Calculated properties

B3LYP-D4/C-PCM with 12 explicit outer waters run on aqueous [Ce(C2H4NO2)3(H2O)3] complex, tricapped trigonal prismatic, doublet, ligand bound by 3 amine N and 3 carboxyl O; ligand, in any protonation state: glycinate finished: average Ce–O(carboxyl) bond length = 2.518 Å, avg. d(Ce–N_amine) = 2.696 Å, ⟨r(Ce–OH2)⟩ = 2.663 Å, number of H-bonds donated to outer-shell waters = 7, number of hydrogen bonds accepted from outer-sphere water molecules = 10